First-principles data

compound & symmetry & system & theory & remark & formation energy [eV/atom] \\
\hline
kesterite copper zinc silicon sulfide & I-4, No. 82 & - & GGA-PBEsol & - & -0.60 \\
LiZr3O6 & Cm & - & DFT-LDA & doubtful: it includes the strain energy of another functional's geometry & -3.47 \\
LaCsSeTe & R3m & - & TPSS & - & -1.70 \\
Sn3S5Te & P3m1 & - & HSE06+D3(BJ) & doubtful: it includes the strain energy of another functional's geometry & -0.47 \\
PrGaO3 (praseodymium gallate) & Pm-3m, No. 221 & - & MACE-MPA-0 (machine-learned potential) & - & -2.69 \\
Ta2PtAl3 & R-3m, No. 166 & - & MACE-MPA-0 (machine-learned potential) & - & -0.57 \\
LaTeSe2O & P4/nmm, No. 129 & - & GGA-PBEsol & - & -1.63 \\
HfTeSe4 & P2/m, No. 10 & - & r2SCAN+rVV10 & - & -0.76 \\
ordered GaSe0.5S0.5 & R3m, No. 160 & R3m order with 50% unlike pairs & MACE-MPA-0+D3(BJ) (machine-learned potential) & - & -0.65 \\
CaCoCuSi2 & I-4m2, No. 119 & - & DFT-LDA & doubtful: it includes the strain energy of another functional's geometry & -0.53 \\
La4Zn4InSn3 & Pm & - & HSE06 hybrid DFT & - & -0.65 \\
Hf3PtSe7Te & P3m1, No. 156 & - & MACE-MPA-0 (machine-learned potential) & doubtful: it includes the strain energy of another functional's geometry & -1.10 \\
K2FeFCl4 & P4/mmm, No. 123 & - & r2SCAN meta-GGA & not the ground state & -1.95 \\
Cu3AgZn2Si2Te8 & C2, No. 5 & - & MS-PBEl & doubtful: it includes the strain energy of another functional's geometry & -0.14 \\
FeCo2NiPd & P-1, No. 2 & P-1 order with 80% unlike pairs & GGA-PBEsol & - & 0.04 \\
KCo2S2 & I4/mmm, No. 139 & - & DFT-LDA & doubtful: it includes the strain energy of another functional's geometry & -0.67 \\
HfSn2Te6 & - & freestanding sheet & DFT-LDA & doubtful: it includes the strain energy of another functional's geometry & -0.21 \\
TaW2Ru & Fm-3m, No. 225 & - & WC & - & 0.11 \\
Ag13In3 & Amm2 & - & r2SCAN+SOC & doubtful: it includes the strain energy of another functional's geometry & -0.03 \\
Hf3IrPdIn3 & P-6, No. 174 & - & GGA-PBEsol & - & -0.58 \\
V2Si2O7 & Fd-3m, No. 227 & - & r2SCAN meta-GGA & - & -2.81 \\
LuFeSi & P-62m, No. 189 & - & HSE06 hybrid DFT & doubtful: the cell isn't fully relaxed & -0.56 \\
Mo2PdNiSi2 & F-43m & - & r2SCAN meta-GGA & - & 0.11 \\
Au2ZnSiS4 & Pc, No. 7 & - & DFT-LDA & doubtful: it includes the strain energy of another functional's geometry & -0.40 \\
Ba6Au3Sb2As & C2/m & C2/m order & HSE06 hybrid DFT & - & -1.04 \\
ordered SnPbSe0.5Te1.5 & P3m1, No. 156 & - & rev-vdW-DF2 & - & -0.18 \\
ZrCo2SiGe & I4mm, No. 107 & - & r2SCAN meta-GGA & - & -0.61 \\
PtCoAl & C2/m, No. 12 & - & TM & doubtful: it includes the strain energy of another functional's geometry & -0.58 \\
ordered AlAs0.75Sb0.25 & P-4m2, No. 115 & - & GGA-PBEsol & - & -0.33 \\
Cr4Zn2CP & P-3m1 & - & BLYP & doubtful: it includes the strain energy of another functional's geometry & 0.15 \\
Mn6Fe3Co2Ni & Cm & Cm order with 33% unlike pairs & r2SCAN meta-GGA & - & 0.47 \\
Nb3Cr2Mo3 & Immm, No. 71 & - & MACE-MPA-0 (machine-learned potential) & - & -0.01 \\